Calculated properties

amorphous La2O3 by r2SCAN+rVV10 (remark: a learned potential made the glass) -> high-frequency relative permittivity (ε∞) 4.29, εs 27.7
amorphous Ge48Se32Te20 by r2SCAN+rVV10 (remark: a learned potential made the glass) -> high-frequency relative permittivity (ε∞) 14.0, εs 29.6
SiAlHfOxNy glass (Si:Al:Hf = 50:32:18, O:N = 50:50) by r2SCAN+rVV10 (remark: a learned potential made the glass) -> high-frequency relative permittivity (ε∞) 3.72, εs 9.69
Hf0.46La0.39Zr0.15O1.805 glass by r2SCAN+rVV10 (remark: a learned potential made the glass) -> high-frequency relative permittivity (ε∞) 4.34, εs 23.7
Sn0.65In0.26Al0.09O1.825 glass by r2SCAN+rVV10 (remark: a learned potential made the glass) -> high-frequency relative permittivity (ε∞) 4.24, εs 14.8
Ta0.71Zr0.29O2.355 glass by r2SCAN+rVV10 (remark: a learned potential made the glass) -> high-frequency relative permittivity (ε∞) 4.44, εs 20.1
SiCaOxNy glass (Si:Ca = 92:8, O:N = 72:28) by r2SCAN+rVV10 (remark: a learned potential made the glass) -> high-frequency relative permittivity (ε∞) 2.64, εs 5.55
amorphous Bi44Ge5Te51 oxide by r2SCAN+rVV10 (remark: a learned potential made the glass) -> high-frequency relative permittivity (ε∞) 4.77, εs 25.3
Se0.9Si0.1 glass by r2SCAN+rVV10 (remark: a learned potential made the glass) -> high-frequency relative permittivity (ε∞) 6.39, εs 7.75
Nb0.27Te0.73O2.135 glass by r2SCAN+rVV10 (remark: a learned potential made the glass) -> high-frequency relative permittivity (ε∞) 4.72, εs 28.8
Hf0.7Zr0.19Nb0.11O2.055 glass by r2SCAN+rVV10 (remark: a learned potential made the glass) -> high-frequency relative permittivity (ε∞) 4.61, εs 21.6
Si0.5Y0.32Al0.18O1.75 glass by r2SCAN+rVV10 (remark: a learned potential made the glass) -> high-frequency relative permittivity (ε∞) 2.83, εs 9.07
Ta0.68Al0.32O2.18 glass by r2SCAN+rVV10 (remark: a learned potential made the glass) -> high-frequency relative permittivity (ε∞) 3.85, εs 15.9
Zn0.5In0.29Ga0.21O1.25 glass by r2SCAN+rVV10 (remark: a learned potential made the glass) -> high-frequency relative permittivity (ε∞) 4.19, εs 13.7
Zr0.64Ta0.36O2.18 glass by r2SCAN+rVV10 (remark: a learned potential made the glass) -> high-frequency relative permittivity (ε∞) 4.67, εs 23.5
amorphous Si20In12Te68 by r2SCAN+rVV10 (remark: a learned potential made the glass) -> high-frequency relative permittivity (ε∞) 10.1, εs 18.9